Computed values

Ni5Te2O12 (C2) by HSE => computed band gap 1.8 eV
Th2ScAl3 (P63/mmc) by r²SCAN => states at Fermi level with spin-orbit coupling 0.45 per eV per atom
NdPuN2I (P21/m) by r²SCAN => field gradient Vzz (I) -8.47 ×10²¹ V/m², field gradient's asymmetry (I) 0.35, quadrupole coupling size (I) 141 MHz, highest NQR line (I) 41.3 MHz
CaScNi2As2 (P63/mmc) by r²SCAN => mean Bader charge (Ca) 1.41 e, mean Bader charge (Sc) 1.56 e, mean Bader charge (Ni) -0.37 e, mean Bader charge (As) -1.12 e
thiourea phase V (CH4N2S) by HSE => computed least direct gap 4.46 eV, computed band gap with spin-orbit coupling 4.42 eV
MnPt2O6 (P-31m) by r²SCAN => field gradient Vzz (Mn) 0.74 ×10²¹ V/m², field gradient's asymmetry (Mn) 0.01, quadrupole coupling size (Mn) 5.93 MHz, highest NQR line (Mn) 1.78 MHz, field gradient Vzz (O) -15.5 ×10²¹ V/m², field gradient's asymmetry (O) 0.17
V2SiO4 (Pnma) by r2SCAN+U => gap slope with pressure -1.2 meV/GPa, computed gap slope with log volume 0.17 eV, computed least direct gap slope with log volume 0.26 eV, log moment slope with log volume 0.15, hydrostatic bulk modulus 140 GPa
Sr2B5O9(OH)·H2O (P1) by HSE => computed band gap 7.0 eV
LiCuI2 (I-42d) by r2SCAN+rVV10 shifted to the HSE06 gap => onset of direct absorption at 1 per μm 3.85 eV, computed onset above band gap 0.06 eV, onset of direct absorption at 10 per μm 4.80 eV, direct absorption at 589 nm 0.00 per μm, efficiency of an ideal solar cell 0.5 μm thick by direct absorption 0.2 %
Mn(CO3)2 (P21/c) by r2SCAN+U => magnetisation 0.39 T
CsBaAcBr6 (P-31c) by r2SCAN+rVV10 => energy above hull 126 meV/atom, cohesive energy 4.01 eV/atom, density 3.91 g/cm³, formation energy with spin-orbit coupling -2.256 eV/atom
cadmium tin phosphide chalcopyrite by HSE => computed least direct gap 1.20 eV, computed band gap with spin-orbit coupling 1.19 eV, computed least direct gap with spin-orbit coupling 1.19 eV; vs measured: band gap 1.17 eV (chalcopyrite, direct, lowest interband transition A), band gap 1.23 eV (77 K, direct, A transition, photoluminescence)